{"formula": "MoRh6Ga", "sg": "P4/mmm", "xc": "r2SCAN", "main component V_zz of the EFG tensor at Mo [×10²¹ V/m²]": 0.78, "(V_xx − V_yy)/V_zz at the Mo site": 0.00, "Mo quadrupolar coupling constant C_Q (absolute value) [MHz]": 0.412, "maximum molybdenum nuclear quadrupole resonance (NQR) frequency [MHz]": 0.124, "main component V_zz of the EFG tensor at Ga [×10²¹ V/m²]": 1.05, "(V_xx − V_yy)/V_zz at the Ga site": 0.00}
{"formula": "Sc4N", "sg": "C2/c", "xc": "r2SCAN", "main component V_zz of the EFG tensor at N [×10²¹ V/m²]": 0.49, "(V_xx − V_yy)/V_zz at the N site": 0.43, "N quadrupolar coupling constant C_Q (absolute value) [MHz]": 0.244, "maximum nitrogen nuclear quadrupole resonance (NQR) frequency [MHz]": 0.209}
{"formula": "Eu2Ru2O7", "sg": "Fd-3m", "xc": "r2SCAN", "main component V_zz of the EFG tensor at Ru [×10²¹ V/m²]": -14.3, "(V_xx − V_yy)/V_zz at the Ru site": 0.26, "Ru quadrupolar coupling constant C_Q (absolute value) [MHz]": 159, "maximum ruthenium nuclear quadrupole resonance (NQR) frequency [MHz]": 47.1}
{"formula": "V3Rh4Pd", "sg": "Pmma", "xc": "r2SCAN", "main component V_zz of the EFG tensor at Pd [×10²¹ V/m²]": -4.86, "(V_xx − V_yy)/V_zz at the Pd site": 0.20, "Pd quadrupolar coupling constant C_Q (absolute value) [MHz]": 77.6, "maximum palladium nuclear quadrupole resonance (NQR) frequency [MHz]": 23.1}
{"formula": "Ag4OF2", "sg": "C2/m", "xc": "r2SCAN", "main component V_zz of the EFG tensor at O [×10²¹ V/m²]": -7.42, "(V_xx − V_yy)/V_zz at the O site": 0.44, "O quadrupolar coupling constant C_Q (absolute value) [MHz]": 4.59, "maximum oxygen nuclear quadrupole resonance (NQR) frequency [MHz]": 1.33, "main component V_zz of the EFG tensor at F [×10²¹ V/m²]": 4.90, "(V_xx − V_yy)/V_zz at the F site": 0.28}
{"formula": "CdInIO6", "sg": "P-31c", "xc": "r2SCAN", "main component V_zz of the EFG tensor at Cd [×10²¹ V/m²]": 0.52, "(V_xx − V_yy)/V_zz at the Cd site": 0.00, "main component V_zz of the EFG tensor at In [×10²¹ V/m²]": 8.64, "(V_xx − V_yy)/V_zz at the In site": 0.00, "In quadrupolar coupling constant C_Q (absolute value) [MHz]": 161, "maximum indium nuclear quadrupole resonance (NQR) frequency [MHz]": 26.9}
{"formula": "Y3Co2Ga", "sg": "P4/mmm", "xc": "r2SCAN", "main component V_zz of the EFG tensor at Co [×10²¹ V/m²]": 1.09, "(V_xx − V_yy)/V_zz at the Co site": 0.00, "Co quadrupolar coupling constant C_Q (absolute value) [MHz]": 11.1, "maximum cobalt nuclear quadrupole resonance (NQR) frequency [MHz]": 2.37, "main component V_zz of the EFG tensor at Ga [×10²¹ V/m²]": -4.05, "(V_xx − V_yy)/V_zz at the Ga site": 0.00}
{"formula": "Ta14NbSn", "sg": "Cmmm", "xc": "r2SCAN", "main component V_zz of the EFG tensor at Nb [×10²¹ V/m²]": 11.7, "(V_xx − V_yy)/V_zz at the Nb site": 0.08, "Nb quadrupolar coupling constant C_Q (absolute value) [MHz]": 90.3, "maximum niobium nuclear quadrupole resonance (NQR) frequency [MHz]": 15.0, "main component V_zz of the EFG tensor at Sn [×10²¹ V/m²]": -3.44, "(V_xx − V_yy)/V_zz at the Sn site": 0.97}
{"formula": "KAgSn2Br6", "sg": "P1", "xc": "r2SCAN+rVV10", "main component V_zz of the EFG tensor at K [×10²¹ V/m²]": 0.99, "(V_xx − V_yy)/V_zz at the K site": 0.51, "K quadrupolar coupling constant C_Q (absolute value) [MHz]": 1.45, "maximum potassium nuclear quadrupole resonance (NQR) frequency [MHz]": 0.756, "main component V_zz of the EFG tensor at Ag [×10²¹ V/m²]": 5.78, "(V_xx − V_yy)/V_zz at the Ag site": 0.48}
{"formula": "Sr2La4Bi3O2", "sg": "I4/mmm", "xc": "r2SCAN+rVV10", "main component V_zz of the EFG tensor at Sr [×10²¹ V/m²]": -5.06, "(V_xx − V_yy)/V_zz at the Sr site": 0.00, "Sr quadrupolar coupling constant C_Q (absolute value) [MHz]": 37.3, "maximum strontium nuclear quadrupole resonance (NQR) frequency [MHz]": 6.22, "main component V_zz of the EFG tensor at La [×10²¹ V/m²]": -12.4, "(V_xx − V_yy)/V_zz at the La site": 0.37}
{"formula": "Sr2FeGeN", "sg": "P21/m", "xc": "r2SCAN", "main component V_zz of the EFG tensor at Fe [×10²¹ V/m²]": 0.61, "(V_xx − V_yy)/V_zz at the Fe site": 0.24, "main component V_zz of the EFG tensor at Ge [×10²¹ V/m²]": 5.99, "(V_xx − V_yy)/V_zz at the Ge site": 0.35, "Ge quadrupolar coupling constant C_Q (absolute value) [MHz]": 28.4, "maximum germanium nuclear quadrupole resonance (NQR) frequency [MHz]": 4.69}
{"formula": "MnSc3O7", "sg": "P21", "xc": "r2SCAN+U", "main component V_zz of the EFG tensor at Mn [×10²¹ V/m²]": -2.40, "(V_xx − V_yy)/V_zz at the Mn site": 0.97, "Mn quadrupolar coupling constant C_Q (absolute value) [MHz]": 19.2, "maximum manganese nuclear quadrupole resonance (NQR) frequency [MHz]": 5.09}
{"formula": "CH6CaN2O10Re2", "sg": "P-1", "xc": "r2SCAN+rVV10", "main component V_zz of the EFG tensor at Ca [×10²¹ V/m²]": 0.75, "(V_xx − V_yy)/V_zz at the Ca site": 0.67, "Ca quadrupolar coupling constant C_Q (absolute value) [MHz]": 0.742, "maximum calcium nuclear quadrupole resonance (NQR) frequency [MHz]": 0.152, "main component V_zz of the EFG tensor at C [×10²¹ V/m²]": 3.92, "(V_xx − V_yy)/V_zz at the C site": 0.10}
{"formula": "Dy3NS3", "sg": "Pnma", "xc": "r2SCAN", "main component V_zz of the EFG tensor at N [×10²¹ V/m²]": 1.12, "(V_xx − V_yy)/V_zz at the N site": 0.82, "N quadrupolar coupling constant C_Q (absolute value) [MHz]": 0.555, "maximum nitrogen nuclear quadrupole resonance (NQR) frequency [MHz]": 0.530}
{"formula": "Ba2MgAu", "sg": "P4/mmm", "xc": "r2SCAN", "main component V_zz of the EFG tensor at Ba [×10²¹ V/m²]": 0.07, "(V_xx − V_yy)/V_zz at the Ba site": 0.00, "Ba quadrupolar coupling constant C_Q (absolute value) [MHz]": 0.391, "maximum barium nuclear quadrupole resonance (NQR) frequency [MHz]": 0.196, "main component V_zz of the EFG tensor at Mg [×10²¹ V/m²]": -0.03}
{"formula": "YGaGe", "sg": "Cc", "xc": "r2SCAN", "main component V_zz of the EFG tensor at Ge [×10²¹ V/m²]": -4.72, "(V_xx − V_yy)/V_zz at the Ge site": 0.65, "Ge quadrupolar coupling constant C_Q (absolute value) [MHz]": 22.4, "maximum germanium nuclear quadrupole resonance (NQR) frequency [MHz]": 3.60}